Computed values

orthorhombic SrAl2 (space group Imma), r2SCAN structure, axes a < c < b by HSE06 hybrid DFT => Fermi velocity averaged over the Fermi surface 7.19 ×10⁵ m/s
gaseous Ir(SiH3)(CO)3, name: tricarbonyl(silyl)iridium by binary-encounter-Bethe (BEB) theory on Hartree-Fock orbitals with an ωB97M-V threshold (remark: not checked against measurements; Hartree-Fock's electronic state may differ from DFT's) => electron-impact ionisation rate coefficient for Maxwellian electrons at kT = 2 eV 5e-16 m³/s, electron-impact ionisation rate coefficient for Maxwellian electrons at kT = 3 eV 3.7e-15 m³/s, electron-impact ionisation rate coefficient for Maxwellian electrons at kT = 5 eV 2.2e-14 m³/s, electron-impact ionisation rate coefficient for Maxwellian electrons at kT = 10 eV 1.1e-13 m³/s
dissociation of adsorbed N2H4 into 2 adsorbed NH2 on Rh(111) at an acac precoverage of 1.3 nm⁻², 1.57 nm² cell, acac: acetylacetonate by harmonic transition-state theory on rev-vdW-DF2 (remark: this method missed its lab check on clean surfaces' barriers; any barrier to entering the layer is left out) => log10 of the reactive sticking coefficient at 300 °C, neglecting site blocking by the layer 0.0
RhTe2 (space group Pa-3), r2SCAN structure by r2SCAN + spin-orbit coupling => ρ₀ × λ, isotropic constant electron mean free path 15.5 ×10⁻¹⁶ Ω m²
reaction TaCp(CO)2* → Ta(CO)2* + (Cp)* on Al-terminated Al3Ta(110) by harmonic transition-state theory on RPBE//rev-vdW-DF2 (remark: a much lower path may exist; DFT didn't follow the whole path) => log10 k_fwd (s⁻¹) at 200 °C -2.2, log10 k_fwd (s⁻¹) at 300 °C 0.8, log10 k_fwd (s⁻¹) at 400 °C 2.9, base-10 logarithm of the per-site reverse rate constant in s⁻¹ at 300 °C and unit coverages 5.9
reaction of the HF2⁻ anion with Si(OH)F2–OSiH3 (model compound for SiO2) that cleaves the Si–O linkage in water, 1 further explicit water, etchant at 1 mol/L, associative path by PBE0-D3(BJ)/SMD//B3LYP-D4 (remark: this method missed its lab check; with so few waters the separated reactants lie too high, so the etchant seems too reactive) => overall free-energy barrier ΔG‡ (25 °C, largest climb from the reactants or any earlier minimum) 38.1 kJ/mol, base-10 logarithm of the per-bond Eyring rate in s⁻¹ at 25 °C and an etchant concentration of 1 mol L⁻¹ 6.1
the reaction Ni(dmap)* → Ni(CH3N(CH3)CH2C(CH3)O)* + H* on Ni(111), dmap: 1-dimethylamino-2-propoxide by harmonic transition-state theory on r2SCAN+rVV10//rev-vdW-DF2 (remark: the same calculation in rev-vdW-DF2 missed its lab check on barriers) => log10 k_fwd (s⁻¹) at 200 °C 4.4, log10 k_fwd (s⁻¹) at 300 °C 6.0, log10 k_fwd (s⁻¹) at 400 °C 7.2, base-10 logarithm of the per-site reverse rate constant in s⁻¹ at 300 °C and unit coverages 6.7
bare InP(110), Hf atom (in C6H18HfN3; bonded to 3 N, and to P of the surface) of the adsorbed product of the step Hf(NMe2)4 → Hf(NMe2)3* + NMe2*, coverage 0.68 per nm² by PBEsol ΔSCF on r2SCAN+rVV10 geometries (remark: its lab check passed, but had no case like this; its calibration, in a metal, may not carry over; the product may have lower forms; less sure for a transition metal in a compound) => Hf 4f7/2 binding energy (referenced to the vacuum level of the adsorbate-free surface, calibrated to one measured line) 20.57 eV
pristine tungsten (110) substrate, Cl atom (bonded to 3 W of the surface; one of 3 alike) of reacted MoCl5 (split into Cl2Mo (on W) and 3 × Cl (on W)), coverage 0.88 per nm² by r2SCAN ΔSCF on r2SCAN+rVV10 geometries (remark: its lab check passed, but had no case like this; other products may be lower) => chlorine 2p3/2 electron binding energy below the Fermi level after calibration against a single experimental peak 199.45 eV
gaseous bis(tert-butylimido)bis(dimethylamido)tungsten (W(NtBu)2(NMe2)2), W atom (bonded to 4 N), isolated molecule by r2SCAN ΔSCF on r2SCAN+rVV10 geometries (remark: its lab check passed, but lacked some of these elements; less sure for a transition metal in a compound) => XPS chemical shift of W 4f7/2 vs. W bonded to 6 F in WF6(g) -7.73 eV, W 4f7/2 initial-state shift vs. W bound to 6 F in WF6(g) -6.30 eV, final-state effect on the W 4f7/2 core-electron binding energy shift from W bonded to 6 F in gaseous WF6 -1.43 eV
a-HfO2 with a surface OH coverage of 6.7 per nm², reaction [C4H10O3Si]H* + HfCp(NMe2)3 → [C4H10O3Si]Hf(C5H5)(NMe2)2* + HNMe2 (HfCp(NMe2)3 = (cyclopentadienyl)tris(dimethylamido)hafnium) at a full inhibitor layer of butyltrihydroxysilane (bound by Si(nBu)(OH)3 + OH* → SiC4H11O3* + H2O; 4.2 per nm²), less one molecule per cell,, 1.19 nm² cell by r2SCAN+rVV10 (remark: not checked against measurements; an unconfirmed saddle; one patch of a glass that a learned potential made; the reference layer relaxed to a lower form) => transition-state energy relative to the separated reactants -0.75 eV, activation barrier relative to the adsorbed state 0.18 eV
monoclinic (P21/c) ZrO2 with La on 6.25% of the cation sites, Ga on 6.25% of the cation sites and compensating vacancies on 3.12% of the O sites, stress-free, one quasi-random Zr28La2Ga2O62 cell by r2SCAN+rVV10 => average Bader charge of La 2.15 e, average Bader charge of Zr 2.68 e, average Bader charge of Ga 1.99 e, average Bader charge of O -1.34 e